Simulation summary

tetragonal ordered Si0.5Ge0.5C3 (space group P-4m2) (1/1 superlattice) was studied in GGA-PBE, where its hole mass (harmonic mean over directions) equals 0.424 m_e, its shear modulus (Hill average) equals 242.5 GPa, its Young's modulus (Hill average) equals 556.6 GPa, its elastic constant C11 equals 593.6 GPa, its elastic constant C12 equals 27.76 GPa and its elastic constant C13 equals 127.4 GPa.
Within DFT-LDA, rhombohedral SnTiBiLiO6 (space group R3) (1/1 superlattice) is found to have a hole mass (harmonic mean over directions) of 1.386 m_e.
Within r²SCAN+D3(BJ)-ATM, rhombohedral NbTaLiKO6 (space group R3) (2/2 superlattice) (remark: doubtful) is found to have a hole mass (harmonic mean over directions) of 1.946 m_e.
Within GGA-PBEsol, hexagonal YLaBr6 (space group P-6) is found to have a hole mass (harmonic mean over directions) of 0.822 m_e.